Computed values

crystal; system; theory; remark; result
w-aluminum nitride; (Ti(Al) + C(N)) complex, charge +1, spin 1/2, about C3v symmetry, nucleus: Ti with 3 N at 1.92 Å and 1 C at 1.97 Å, part of the defect, 1.97 Å from the atom with the most spin; PBEsol on HSE06 geometries; not checked against measurements; quadrupole coupling eQVzz/h of ⁴⁷Ti 33.4 MHz
antiferrodistortive strontium titanium oxide; Mo(Ti), charge -1, spin 3/2, about C4h symmetry, nucleus: Ti with 6 O at 1.88 to 1.99 Å, 3.9 Å from the atom with the most spin, mean of 6 alike; HSE; "not checked against measurements; some of the distortion may be the host's own"; "quadrupole coupling eQVzz/h of ⁴⁷Ti -12.4 MHz; field-gradient asymmetry η 0.03"